DFT results

dissociative electron attachment to gas-phase TeOF₃ yielding F⁻ and TeOF₂ | ωB97M-V//ωB97X-D3(BJ) (remark: not checked against measurements) | thermodynamic energy threshold E_thr at 0 K -1.41 eV
gas-phase reaction Zn(SiH3)Cl → ZnCl + SiH3 | ωB97M(2)//PBE0-D3(BJ) | bond dissociation enthalpy, ΔH_298 302.5 kJ/mol